PBEsol run on NKN (R3, rhombohedral) (remark: doubtful: it includes the strain energy of another functional's geometry) finished: energy relative to the composition-weighted average of NaNbO3 and KNbO3 in their R-3 forms = 11.77 meV atom⁻¹